First-principles data

single Mo adatom on a 1-ML pseudomorphic Pd overlayer on Cu(100)
functional: RPBE
remark: the same calculation in r2SCAN+rVV10 missed its lab check on metal adatoms; the adatom is metastable, as it's lower once it enters or rearranges the surface; the adatom is partly embedded, or the surface buckles under it; functionals disagree on its spin; the added element's arrangement is assumed
adsorption energy from the free atom (negative if bound): -3.188 eV